amorphous indium zinc oxide with an atomic In:Zn ratio of 1:2, 84 O atoms, defect-free, quenched sample 3 by LAK on r2SCAN geometries (remark: such values missed their lab check; a learned potential made the glass) -> mean absolute ¹⁷O quadrupolar coupling constant C_Q over all sites 2.11 MHz, mean oxygen-17 quadrupolar coupling magnitude C_Q for the 3 atoms with 3 metal nearest neighbours 3.70 MHz, mean oxygen-17 quadrupolar coupling magnitude C_Q for the 76 atoms with 4 metal nearest neighbours 2.04 MHz, mean oxygen-17 quadrupolar coupling magnitude C_Q for the 5 atoms with 5 metal nearest neighbours 2.18 MHz